First-principles data

When BiBr3 (R-3) is calculated with LDA, the bulk modulus is 16 GPa. We ran PET-OMAD-S (machine-learned potential) on Y2SeSTe (Imm2, #44) and found that its bulk modulus is 44 GPa. When Ti3Ta2NbGeSi2 (Amm2) is calculated with PET-MAD-S 1.6 (machine-learned potential), the bulk modulus is 163 GPa. When Hf2TiGe2 (P4/mbm) is calculated with r²SCAN, the bulk modulus is 145 GPa.